| Compound | Case | Method | Remark | Solute segregation energy to the energetically preferred site from a substitutional site in bulk CuAl$_2$ (negative if bound) [eV] |
|---|---|---|---|---|
| substitutional Ge on the Cu sublattice at the (211) twin boundary in θ-CuAl$_2$ | 1 solute atom per 0.74 nm² | DFT (PBEsol) | not checked against measurements | -0.21 |